First-principles data

orthorhombic NbRuBe in Pmma, #51 by r2SCAN -> shear modulus 147 GPa, Young's modulus 365 GPa
tetragonal Rb2PdGeO4(111) surface in P42/n, #86 by r2SCAN -> surface energy 0.42 J/m²
orthorhombic Ca5Bi2O2 in Imma, #74 by HSE06 with spin-orbit coupling -> calculated band gap 1.18 eV
rhombohedral LiTa(BO3)2 in R-3, #148, neutral oxygen vacancy by r2SCAN -> change of the net moment by a vacancy 0.00 μB